DFT results

rev-vdW-DF2 gives the band of the skeletal bend at CH bonded to two C and Hf (the lower in wavenumber of 2 such; 4 modes per cell) at the reacting site before the step O-Hf(C5H5)2Cl* + H2O → O-Hf(C5H5)2(OH)* + HCl (earlier: HfCp2Cl2 binds at O-H and loses Cl as HCl) on hydroxylated α-cristobalite SiO₂(101) (single silanols, 4.9 OH/nm²) (1.6 nm² cell) (remark: such values missed their lab check in r2SCAN+rVV10) an intensity-weighted band centre (harmonic) of 604 cm-1.
rev-vdW-DF2 gives the band of the skeletal bend at N bonded to two C and Si (the higher in wavenumber of 2 such; one mode per cell) at the reacting site before the step O-H* + O-SiH2(NEt2)* → (O)2SiH2* + HNEt2 (earlier: SiH2(NEt2)2 binds at O-H and loses NEt2 as HNEt2) on amorphous InGaZnO₄ surface carrying 6.9 × 10¹⁴ OH/cm² (1.2 nm² cell) (remark: such values missed their lab check in r2SCAN+rVV10; one small patch, and a learned potential made the glass) a harmonic frequency of 483 cm-1.